crystal & case & functional & remark & result \\
\hline
Σ3 (55$\bar{1}$)/(117)[1$\bar{1}$0] asymmetric tilt grain boundary of CsCl-structured NiAl & - & r2SCAN & not checked against measurements; a lower structure may exist & grain boundary energy 0.751 J m⁻²; excess volume per area, ΔV/A 0.28 Å \\
Σ3 (112)[1$\bar{1}$0] STGB in fcc Ir & - & PBEsol & the same calculation in r2SCAN missed its lab check & grain boundary energy 1.089 J m⁻² \\
the Σ29 (520)[001] symmetric tilt grain boundary in fcc Au & - & RPBE & the same calculation in r2SCAN missed its lab check; may depend on the cell's size & grain boundary energy 0.346 J m⁻² \\
Σ5 (001) twist grain boundary in bcc Mo & - & PBEsol & the same calculation in r2SCAN missed its lab check & grain boundary energy 2.186 J m⁻² \\
the Σ3 (55-7)/(-1-13)[1-10] asymmetric tilt grain boundary in fcc Al & - & RPBE & the same calculation in r2SCAN missed its lab check; a lower structure may exist & grain boundary energy 0.375 J m⁻² \\
the Σ75 (7-51)[11-2] symmetric tilt grain boundary in CsCl-type IrAl & - & RPBE & not checked against measurements & grain boundary energy 1.352 J m⁻² \\
Σ29 (730)[001] symmetric tilt grain boundary in diamond-cubic Si & - & HSE06 & not checked against measurements & grain boundary energy 0.550 J m⁻² \\
Σ59 (553)[1-10] symmetric tilt grain boundary in bcc W & - & PBEsol & the same calculation in r2SCAN missed its lab check & grain boundary energy 2.730 J m⁻² \\
asymmetric 52.2° grain boundary (5 -11 3)/(-5 -9 7) (Σ31) in L12 Al3Sc & - & PBEsol & not checked against measurements & grain boundary energy 1.03 J m⁻² \\
the Σ29 (730)[001] symmetric tilt grain boundary in fcc Cu & - & RPBE & the same calculation in r2SCAN missed its lab check & grain boundary energy 0.878 J m⁻² \\
CsCl-type RuAl Σ17 (530)[001] STGB & - & RPBE & not checked against measurements; may depend on the cell's size & grain boundary energy 1.324 J m⁻² \\
the (30-34) twin boundary in WC-type TaN & - & PBEsol & not checked against measurements; a lower structure may exist & grain boundary energy 2.594 J m⁻² \\
C54 TiSi$_2$ 107° (3 1 $\bar{7}$)/($\bar{1}$ $\bar{5}$ 7) asymmetric GB & a-axis shortest, c-axis longest & RPBE & not checked against measurements & grain boundary energy 1.25 J m⁻² \\
the (31-44) twin boundary in hcp Ru & - & r2SCAN & this method missed its lab check & grain boundary energy 2.098 J m⁻²; excess volume per area, ΔV/A 0.30 Å \\
Σ5 (740)/(810)[001] asymmetric tilt grain boundary in fcc Rh & - & r2SCAN & this method missed its lab check & grain boundary energy 1.558 J m⁻²; excess volume per area, ΔV/A 0.35 Å \\
(203)/[010] STGB in C11b MoSi$_2$ & - & r2SCAN & not checked against measurements & grain boundary energy 2.106 J m⁻²; excess volume per area, ΔV/A 0.29 Å \\
(102)[010] symmetric tilt grain boundary in θ-CuAl2 & - & PBEsol & not checked against measurements; sensitive to the k-points & grain boundary energy 0.392 J m⁻² \\
the Σ11 (332)[1-10] symmetric tilt grain boundary in diamond-cubic C & - & r2SCAN & not checked against measurements & grain boundary energy 2.370 J m⁻²; GB excess volume per unit area 0.15 Å \\
Σ11(77$\bar{1}$)/($\bar{5}$$\bar{5}$7)[1$\bar{1}$0] asymmetric tilt GB in fcc Ag & - & RPBE & the same calculation in r2SCAN missed its lab check; a lower structure may exist; may depend on the cell's size & grain boundary energy 0.346 J m⁻² \\
the (10-12) twin boundary in WC-type WC & - & RPBE & not checked against measurements & grain boundary energy 2.193 J m⁻² \\
Σ33 (118)[1-10] symmetric tilt grain boundary in bcc Nb & - & r2SCAN & this method missed its lab check & grain boundary energy 0.962 J m⁻²; excess volume per area, ΔV/A 0.08 Å \\
Σ29 (730)[001] symmetric tilt grain boundary in bcc Ta & - & PBEsol & the same calculation in r2SCAN missed its lab check & grain boundary energy 1.648 J m⁻² \\
Σ21 (4-21)[11-2] symmetric tilt grain boundary in fluorite CoSi2 & - & RPBE & not checked against measurements; may include another fault beside the boundary; a lower structure may exist; may depend on the cell's size & grain boundary energy 1.027 J m⁻² \\
the Σ17 (410)[001] symmetric tilt grain boundary in diamond-cubic Ge & - & r2SCAN & not checked against measurements & grain boundary energy 0.572 J m⁻²; GB excess volume per unit area 0.13 Å \\